amorphous InGaZnO4, O atom (bonded to 1 In, 2 Ga and 1 Zn; 2.52 Å from the defect) at interstitial H (charge -1; as H on metal; nearest metals Ga at 1.8 Å, In at 2.0 Å, Zn at 2.3 Å, Ga at 2.9 Å and In at 3.2 Å)
functional: HSE06 on r2SCAN geometries
remark: such values missed their lab check; a learned potential made the glass; usually not the lowest form at this charge; includes a lasting rearrangement of the glass; the sign means little, as η is near 1
quadrupole coupling C_Q of ¹⁷O: -1.33 MHz